Formula & Case & Method & Remark & Result \\
\hline
amorphous Si$_{3}$N$_{4}$ surface with 4.3 NH$_{2}$ and 4.3 NH groups per nm² & Si atom (bonded to 3 Cl and Si, and to N of the surface) of intact adsorbed Si2Cl6, 0.86 nm⁻² coverage & PBEsol ΔSCF on r²SCAN+rVV10 geometries & not checked against measurements; one small patch, and a learned potential made the glass; the surface is metastable, as it has a lower form & chemical shift ΔE$_{b}$ of the silicon 2p3/2 binding energy relative to silicon bonded to 3 chlorine atoms and to silicon in Si$_{2}$Cl$_{6}$ vapour -2.59 eV \\
two-step thermal ALD of Ru on Ru(0001), with a RuOF$_{4}$ dose followed by a 1,3-cyclohexadiene dose & doses: 10 Pa for 2 s then 100 Pa for 10 s, with 5 s purges, chd: 1,3-cyclohexadiene & a mean-field microkinetic model on rev-vdW-DF2 (worse than guessing on published processes) & this model missed its lab check; no growth of Ru, with solid RuO2 favoured; that may be false, as this functional puts deposition too far uphill; not yet steady; the outcome rests on a by-product's vapour pressure, which is very unsure & net Ru deposition per ALD cycle at 100 °C 0.00 atoms/nm² \\